Calculated properties

Within r²SCAN+U+rVV10, cesium bismuth cobalt bromide (CsBiCo₂Br₈) (space group #148) is found to have a net spin moment of 0.00 Bohr magnetons per atom.

Within r²SCAN+U, bismuth vanadium oxide (Bi₅V₂O₁₂) (space group #5) is found to have a net spin moment of 0.00 Bohr magnetons per atom.

Within DFT-r2SCAN, zirconium manganese platinum silicide (Zr₂MnPt₃Si₄) (space group #115) is found to have a net spin moment of 0.00 Bohr magnetons per atom.

lithium manganese niobium sulfide (Li₄Mn₃NbS₈) (space group #166) was studied in DFT-r2SCAN, where its net spin moment equals 0.88 Bohr magnetons per atom.

potassium molybdenum bromide (K₂MoBr₆) (space group #87) was studied in r²SCAN+U+rVV10, where its net spin moment equals 0.00 Bohr magnetons per atom.

protactinium plutonium oxide (Pa₃Pu₂O₉) (space group #119) was studied in r²SCAN+U, where its net spin moment equals 0.93 Bohr magnetons per atom.

niobium vanadium sulfide (NbVS₄) (space group #35) was studied in r²SCAN+rVV10, where its net spin moment equals 0.00 Bohr magnetons per atom.

MgCuSi₂O₆ (space group #15) was studied in r²SCAN+U, where its net spin moment equals 0.00 Bohr magnetons per atom.